Simulation summary

Task: estimate the a photodiode's simulation (drift-diffusion, with HSEsol's gap and AMSET on r2SCAN's bands) result for Al8Ga7BiAg16Se32 (No. 82) (wavelength: 800, thickness: 1000, diameter: 30, bias: 2, gap: own, bands: semilocal) (remark: for evenly absorbed light, since the calculation absorbs none).
Answer: photodiode cut-off frequency 1.57 GHz and saturation current density J_sat 263.6 A/cm²

Q: What does a photodiode's simulation (drift-diffusion, with HSE06's gap and AMSET on r2SCAN's bands) give for Al24Ga7BiN32 (No. 8) (wavelength: 405, thickness: 1000, diameter: 30, bias: 2, gap: HSE06, bands: semilocal)?
A: The photodiode cut-off frequency is 2.05 GHz, the QE at 405 nm is 100 %, the bandwidth × quantum efficiency is 2.04 GHz and the saturation current density J_sat is 264.5 A/cm².